compound & symmetry & functional & result & expt. \\
\hline
triclinic ordered GeSe$_{0.75}$S$_{0.25}$ & No. 2 & r²SCAN+rVV10 & theoretical density 5.04 g/cm^3; formation energy with respect to competing phases 31 meV per atom; cohesive energy E$_{c}$ 3.65 eV atom⁻¹ & - \\
KAuSe2 & P4/mbm & DFT-r2SCAN & theoretical density 5.88 g/cm^3; formation energy with respect to competing phases -47 meV per atom; cohesive energy E$_{c}$ 3.03 eV atom⁻¹ & - \\
tetragonal Al$_{4}$Mo$_{2}$Y & No. 139 & DFT-r2SCAN & theoretical density 5.36 g/cm^3; formation energy with respect to competing phases 9 meV per atom; cohesive energy E$_{c}$ 4.67 eV atom⁻¹; electronic density of states at the Fermi level N(E$_{F}$) 0.45 per eV per atom & - \\
NdAu6Si2 & P4/mmm & DFT-r2SCAN & theoretical density 13.87 g/cm^3; formation energy with respect to competing phases 11 meV per atom; electronic density of states at the Fermi level N(E$_{F}$) 0.33 per eV per atom & - \\
tetragonal Ti$_{4}$ScN$_{4}$ & No. 87 & DFT-r2SCAN & theoretical density 4.94 g/cm^3; formation energy with respect to competing phases 38 meV per atom; cohesive energy E$_{c}$ 6.48 eV atom⁻¹; electronic density of states at the Fermi level N(E$_{F}$) 0.32 per eV per atom & - \\
orthorhombic VBO$_{4}$ & No. 20 & DFT-r2SCAN & theoretical density 2.53 g/cm^3; formation energy with respect to competing phases 21 meV per atom; cohesive energy E$_{c}$ 6.19 eV atom⁻¹ & - \\
orthorhombic CaLiAs & No. 62 & r²SCAN+rVV10 & theoretical density 3.34 g/cm^3; formation energy with respect to competing phases -86 meV per atom; cohesive energy E$_{c}$ 3.54 eV atom⁻¹ & - \\
tetragonal Ga$_{3}$ZnPr & No. 107 & DFT-r2SCAN & theoretical density 7.11 g/cm^3; formation energy with respect to competing phases 3 meV per atom; electronic density of states at the Fermi level N(E$_{F}$) 0.20 per eV per atom & - \\
B2 BeRh & - & DFT-r2SCAN & theoretical density 8.79 g/cm^3; formation energy with respect to competing phases -59 meV per atom; cohesive energy E$_{c}$ 5.24 eV atom⁻¹; electronic density of states at the Fermi level N(E$_{F}$) 0.62 per eV per atom & density 9.036 g/cm³ (X-ray density) \\
monoclinic MoTaTi & No. 12 & r²SCAN+rVV10 & theoretical density 10.85 g/cm^3; formation energy with respect to competing phases 10 meV per atom; cohesive energy E$_{c}$ 6.54 eV atom⁻¹; electronic density of states at the Fermi level N(E$_{F}$) 0.90 per eV per atom & - \\
Y2Si3O3N4 & P-421m & DFT-r2SCAN & theoretical density 4.30 g/cm^3; formation energy with respect to competing phases 26 meV per atom; cohesive energy E$_{c}$ 6.50 eV atom⁻¹ & - \\
WMn2B4 & Immm & DFT-r2SCAN & theoretical density 9.37 g/cm^3; formation energy with respect to competing phases 37 meV per atom; cohesive energy E$_{c}$ 5.99 eV atom⁻¹; electronic density of states at the Fermi level N(E$_{F}$) 0.29 per eV per atom & - \\
tetragonal LuLiO$_{2}$ & No. 141 & DFT-r2SCAN & theoretical density 7.50 g/cm^3; formation energy with respect to competing phases 7 meV per atom; cohesive energy E$_{c}$ 6.07 eV atom⁻¹ & - \\
Tl4As2O7 & C2/c & r²SCAN+rVV10 & theoretical density 7.88 g/cm^3; formation energy with respect to competing phases 10 meV per atom; cohesive energy E$_{c}$ 3.95 eV atom⁻¹ & - \\
rhombohedral RuSm$_{6}$O$_{12}$ & No. 148 & DFT-r2SCAN & theoretical density 7.24 g/cm^3; formation energy with respect to competing phases 31 meV per atom & - \\
trigonal La$_{4}$As$_{2}$Br$_{3}$ & No. 164 & vdW-DF-cx & theoretical density 5.74 g/cm^3; formation energy with respect to competing phases 4 meV per atom; electronic density of states at the Fermi level N(E$_{F}$) 0.49 per eV per atom & - \\
orthorhombic ZrSc$_{2}$O$_{5}$ & No. 62 & DFT-r2SCAN & theoretical density 5.18 g/cm^3; formation energy with respect to competing phases 132 meV per atom; cohesive energy E$_{c}$ 7.18 eV atom⁻¹ & - \\
perovskite MoCaO$_{3}$ & - & r²SCAN+U & theoretical density 5.10 g/cm^3; formation energy with respect to competing phases 6 meV per atom & density 5.171 g/cm³ (perovskite type, X-ray cell volume) \\
trigonal HfTlSe$_{2}$ & No. 164 & r²SCAN+rVV10 & theoretical density 8.85 g/cm^3; formation energy with respect to competing phases 2 meV per atom; cohesive energy E$_{c}$ 4.77 eV atom⁻¹; electronic density of states at the Fermi level N(E$_{F}$) 0.43 per eV per atom & - \\
tetragonal Pt$_{2}$HfCa & No. 123 & DFT-r2SCAN & theoretical density 12.63 g/cm^3; formation energy with respect to competing phases 11 meV per atom; cohesive energy E$_{c}$ 6.04 eV atom⁻¹; electronic density of states at the Fermi level N(E$_{F}$) 0.52 per eV per atom & - \\
MgZn3Se4 & I-42m & r²SCAN+rVV10 & theoretical density 4.78 g/cm^3; formation energy with respect to competing phases 17 meV per atom; cohesive energy E$_{c}$ 3.18 eV atom⁻¹ & - \\
rhombohedral Nb$_{2}$Cr$_{2}$O$_{11}$ & No. 166 & r²SCAN+U & theoretical density 3.50 g/cm^3; formation energy with respect to competing phases 3 meV per atom & - \\
trigonal Al$_{3}$CuRu$_{2}$ & No. 164 & DFT-r2SCAN & theoretical density 7.35 g/cm^3; formation energy with respect to competing phases 53 meV per atom; cohesive energy E$_{c}$ 5.16 eV atom⁻¹; electronic density of states at the Fermi level N(E$_{F}$) 0.43 per eV per atom & - \\
MgCd2Te3 & Imm2 & DFT-r2SCAN & theoretical density 5.03 g/cm^3; formation energy with respect to competing phases 2 meV per atom; cohesive energy E$_{c}$ 2.51 eV atom⁻¹ & - \\
tetragonal Ni$_{13}$Fe$_{3}$ & No. 123 & DFT-r2SCAN & theoretical density 8.97 g/cm^3; formation energy with respect to competing phases 6 meV per atom; cohesive energy E$_{c}$ 4.75 eV atom⁻¹; electronic density of states at the Fermi level N(E$_{F}$) 0.75 per eV per atom & - \\
orthorhombic PdSr$_{2}$O$_{3}$ & No. 71 & DFT-r2SCAN & theoretical density 6.05 g/cm^3; formation energy with respect to competing phases -39 meV per atom; cohesive energy E$_{c}$ 4.98 eV atom⁻¹ & density 6.06 g/cm³ (X-ray density, X-ray powder diffraction) \\
trigonal La$_{4}$Sb$_{2}$I$_{3}$ & No. 164 & r²SCAN+rVV10 & theoretical density 5.86 g/cm^3; formation energy with respect to competing phases 9 meV per atom; cohesive energy E$_{c}$ 4.53 eV atom⁻¹; electronic density of states at the Fermi level N(E$_{F}$) 0.52 per eV per atom & - \\
cubic La$_{3}$SCl$_{3}$ & No. 214 & r²SCAN+rVV10 & theoretical density 4.81 g/cm^3; formation energy with respect to competing phases -6 meV per atom; cohesive energy E$_{c}$ 5.16 eV atom⁻¹; electronic density of states at the Fermi level N(E$_{F}$) 0.42 per eV per atom & - \\
chalcopyrite InLiTe$_{2}$ & - & r²SCAN+rVV10 & theoretical density 4.77 g/cm^3; formation energy with respect to competing phases -33 meV per atom; cohesive energy E$_{c}$ 3.05 eV atom⁻¹ & density 4.87 g/cm³ (tetragonal) \\
orthorhombic In$_{2}$PdCa & No. 63 & r²SCAN+rVV10 & theoretical density 6.98 g/cm^3; formation energy with respect to competing phases -41 meV per atom; cohesive energy E$_{c}$ 3.70 eV atom⁻¹; electronic density of states at the Fermi level N(E$_{F}$) 0.39 per eV per atom & - \\
rock salt CaO & - & DFT-r2SCAN & theoretical density 3.39 g/cm^3; formation energy with respect to competing phases -968 meV per atom; cohesive energy E$_{c}$ 5.68 eV atom⁻¹ & density 3.32 g/cm³ (theoretical density), cohesive energy 1062.1 kJ/mol (atomization enthalpy from thermochemical formation enthalpies) \\
orthorhombic WNbB & No. 63 & DFT-PBEsol & theoretical density 12.53 g/cm^3; formation energy with respect to competing phases 18 meV per atom; electronic density of states at the Fermi level N(E$_{F}$) 0.31 per eV per atom & - \\